Calculated properties

| Formula | System | Functional | Remark | Equilibrium charge state over the entire bandgap of amorphous InGaZnO4 [e] |
|---|---|---|---|---|
| O vacancy near the amorphous SiO2/amorphous InGaZnO4 interface | 3.0 Å from interface 2 in a-SiO2, coordinated by 2 Si | r2SCAN | one site in one model; shallow levels aren't counted | 2 |
| carbon on the oxygen site with added fluorine near the interface of a-Al2O3 on a-InGaZnO4 | 1.2 Å deep in a-InGaZnO4, measured from interface 1 | HSE06 | one site in one model; shallow levels aren't counted; a nearby site is lower; a lower state of another sort isn't counted; includes a wider rearrangement of the stack | 3 |
| O vacancy near the amorphous HfO2/amorphous InGaZnO4 interface | 1.0 Å deep in a-InGaZnO4, measured from interface 1 | TASK | one site in one model; shallow levels aren't counted; includes a wider rearrangement of the stack; a lower structure may be missing | 2 |